Simulation summary

prereaction adduct in the vapor-phase silylation ReCl5 + Si2H6 → Re(SiH3)Cl4 + SiH3Cl, on the triplet surface / ωB97X-V / Re-Cl distance (bond that the reaction breaks) 2.26 Å / Re-Cl Mayer bond order (bond that the reaction breaks) 1.11 / Si-Si distance (bond that the reaction breaks) 2.34 Å / Si-Si Mayer bond order (bond that the reaction breaks) 0.93 / Re-Si distance (bond that the reaction forms) 3.31 Å / Re-Si Mayer bond order (bond that the reaction forms) 0.17